First-principles data

| compound | space group | system | expt. | theory | remark | result |
|---|---|---|---|---|---|---|
| Li₂Ta₂SeO₃ | P3m1 | - | - | MACE-MPA-0 (machine-learned potential) | - | lowest optical phonon at the zone centre (negative if imaginary) 37.90 cm⁻¹ |
| NaSbTe2 | P1 | P1 order with 58% unlike pairs | - | LDA | doubtful | mean electron mass 0.34 m_e |
| MgIr2CoC | P4/mmm | - | - | SevenNet-l3i5 (machine-learned potential) | - | shear modulus (Hill average) 52.31 GPa; Young's modulus (Hill average) 145.4 GPa; elastic constant C11 391.6 GPa; elastic constant C12 156.0 GPa; elastic constant C13 165.0 GPa; elastic constant C33 262.0 GPa |
| cubic CsPbCl3 | Pm-3m | +1% biaxial strain in the (001) plane, other dimensions held | - | vdW-DF-C09 | - | energy relative to the unstrained cell 1.602 meV/atom; mean in-plane stress, positive in tension 0.702 GPa |
| MgCo₂ | Fd3̄m | ↑↑ spin arrangement | - | PBEsol+SOC | - | net moment 0.9 μB/atom |
| Ge₆SiO₈ | F4̄3m | - | - | SevenNet-0 (machine-learned potential) | without LO-TO splitting | top optical phonon 791 cm-1 |
| Mg4SnO5 | I4 | - | - | SOGGA | - | energy of formation -2.3 eV/atom |
| YScN₂ | C2 | under biaxial strain of +2% in the (010) plane | - | MACE-MPA-0+D3(BJ) (machine-learned potential) | - | volume 13 Å³/atom |
| LaTaN₂O | Fmmm | Fmmm input geometry | LaTaN2O (perovskite): optical gap = 2.0 eV (powder, 298 K, diffuse reflectance onset) | AM05 | - | calculated band gap 0.6 eV |
| CrTi₂Te₄ | C2/m | ↑↑ spin arrangement | - | PBEsol | - | lattice constant a 14.09 Å; lattice constant b 3.756 Å; lattice constant c 6.741 Å; density 6.896 g/cm³; mean distance to the nearest neighbour 2.698 Å |
| TaMoSi₂C₄ | P3m1 | under an applied pressure of 6 GPa | - | PBEsol | - | volume 11 Å³/atom |
| SrAuAs | P6̄m2 | - | - | r2SCAN+D4 | - | calculated band gap 0.0 eV |